Computed values

## Mn4Pt2CuAg [C222, #21]
r2SCAN meta-GGA results
N(E) within ~0.2 eV of E_F: 0.378 states/eV per atom
maximum spin magnetic moment on a single atom: 4.116 Bohr magnetons

## Hf2TaS5Te [Cm, #8]
r²SCAN+D3(BJ) results
volume per atom: 22.8 Å³ per atom